Calculated properties

Crystal & Space group & System & Functional & Remark & Result \\
\hline
Cu$_{2}$NiSc$_{3}$ & #65 & - & DFT-r2SCAN & - & lattice constant a 4.542 Å; lattice constant b 13.57 Å; lattice constant c 3.208 Å; density 5.384 g/cm³; mean distance to the nearest neighbour 2.748 Å; shortest distance from Cu to its first shell of neighbours 2.771 Å \\
SnGaMg$_{4}$ & #123 & - & vdW-DF2 & - & computed band gap 0.00 eV \\
PdSrH$_{2}$ & #166 & - & AM05 & - & hole mass (harmonic mean over directions) 0.317 m_e \\
Cd$_{2}$YAsO$_{6}$ & #146 & - & SevenNet-l3i5+D3(BJ) (machine-learned potential) & - & volume 12.5 Å³/atom \\
Ti$_{4}$CO & #10 & at the lattice parameters of Zr$_{4}$CO & MS0 & - & computed band gap 0.00 eV \\
Al$_{3}$Ir$_{4}$Mo & #123 & - & vdW-DF-cx & - & computed band gap 0.00 eV \\
InCs$_{2}$Sb & #38 & - & DFT-r2SCAN & doubtful & mean electron mass 0.52 m_e \\
Ge5SSeTe3 & Cm & under biaxial strain of +2% in the (001) plane & HISS+SOC & - & computed band gap 0.49 eV \\